Calculated properties

1. rock-salt manganese mononitride, (110) facet: DFT (r2SCAN) work function φ 3.86 eV